## Ca<sub>2</sub>AgAuP<sub>2</sub> in C2/m, no. 12
optB88-vdW results
remark: doubtful: it includes the strain energy of another functional's geometry
energy of mixing from CaAuP and CaAgP in the P63/mmc structure: 3.928 meV/atom